Calculated properties

HSE06@PBE run on Ga3Al2As5 in Cm, (010) surface, 8.1 Å film finished: electron affinity = 3.82 eV
HSE03 run on (11-20) wurtzite BeSe surface in P6_3mc, 14.6 Å thick film finished: computed band gap = 3.80 eV [experiment: bulk BeSe (F-43m): band gap = 4.0 eV]
PBEsol run on (1 0 0) tetragonal HfO3Sr surface, 8.6 Å thick film finished: electron affinity = 2.33 eV
PBEsol run on Al2As5GaIn2 in Cm finished: volume = 24.8 Å³ per atom
r²SCAN+D3(BJ)-ATM run on (0 1 0) beta-NOTa surface, 7.6 Å thick film finished: electron affinity = 2.26 eV
PBEsol run on (1 0 0) Al5As3P2 surface in I-4m2, 4.0 Å thick film finished: mean distance to the nearest neighbour = 2.345 Å, distance between the film's outermost nuclei = 2.923 Å, shortest distance between two atoms = 2.293 Å
MACE-MPA-0+D3(BJ) (machine-learned potential) run on Li2InGaSe4 in Pm finished: volume = 24.2 Å³ per atom
LDA run on (0001) β-N4Si3 surface, 4.4 Å thick film finished: computed smallest direct gap = 1.413 eV [experiment: bulk N4Si3 (c (cubic), Fd-3m): band gap = 4.8 eV]
PBEsol run on Ge2SeSnTe2 in P3m1 finished: volume = 26.3 Å³ per atom
PBEsol run on LiGaSe2 in P-4m2, Cd substituting for Li, 1 in 8 (remark: doubtful) finished: substitution energy = 1.96 eV
optB88-vdW run on Sn4S7Se in Pm, sheet, 1 layer (remark: doubtful) finished: electron affinity = 5.40 eV
PET-MAD-S 1.6 (machine-learned potential) run on Be2Zn3SeSTe3 in Pm finished: energy of formation = -0.65 eV per atom
r²SCAN+D3(BJ)-ATM run on (1 0 0) Cu2Si2Th surface in I4/mmm, 4.1 Å thick film finished: surface energy = 1.91 J/m²
MACE-MPA-0 (machine-learned potential) run on Al2CaO6Sr in P4/mmm, neutral O monovacancy (V_O) (site 1 of 2), relative to the pure elements, supercell of 30 atoms finished: defect formation energy = -0.05 eV
PBEsol run on GeNi4Si in Pmn2_1, Al at the Si position (Al_Si), 1 in every 4 substituted finished: density of states within about 0.4 eV of the Fermi level = 0.444 states/eV per atom
PET-MAD-S 1.6+D3(BJ) (machine-learned potential) run on Mg2SnSiN4 in I-4, (100) surface, 7.1 Å film finished: surface energy = 3.38 J/m²